Simulation summary

## BiAsS3 (P21/c)
r²SCAN+rVV10 results
crystal density: 5.21 g/cm³
cohesion energy: 3.28 eV atom⁻¹

## TiFeZn<sub>2</sub> (F-43m)
r²SCAN results
magnetization M: 0.35 μ_B/atom

## BaMn<sub>2</sub>N<sub>2</sub> (I4/mmm)
r²SCAN results
crystal density: 6.28 g/cm³
energy above the lowest-energy combination of other phases: 12 meV atom⁻¹
cohesion energy: 4.28 eV atom⁻¹

## Y<sub>2</sub>NiSnSe<sub>6</sub> (P2<sub>1</sub>/m)
r²SCAN+rVV10 results
E<sub>f</sub>: -1.22 eV atom⁻¹

## CoPd5Ge3 (Amm2), double counting: fixed, bands: pbesol, kelvin: 600
PBEsol+DMFT at 600 K with a fixed double counting, paramagnetic results
DMFT bandgap E<sub>g</sub> in the PM phase: 0.0 eV
maximum single-axis long-lived local moment of the paramagnetic phase from DMFT: 1.71 Bohr magnetons
largest instantaneous local magnetic moment along one axis from DMFT: 1.92 Bohr magnetons

## Au<sub>3</sub>Ru<sub>2</sub>O<sub>6</sub> (C2/m)
r²SCAN results
largest local moment: 1.14 Bohr magnetons
J<sub>s</sub>: 0.00 T
unsigned degree of spin polarisation at E<sub>F</sub>: 0.00 %
ferromagnetic stabilization energy relative to the lowest competing magnetic order: -37.2 meV per magnetic atom

## K<sub>3</sub>Mg<sub>4</sub>Ga<sub>4</sub>(NO)F<sub>24</sub>·H<sub>2</sub>O (P1)
r²SCAN results
atomic volume: 13.6 A^3/atom

## Fe<sub>3</sub>Ni<sub>2</sub> (C2/m)
PBEsol results
G: 80 GPa
tensile modulus: 212 GPa
experiment: Fe0.60Ni0.40 (alloy, Fm-3m): shear modulus = 72 GPa (paramagnetic-state modulus)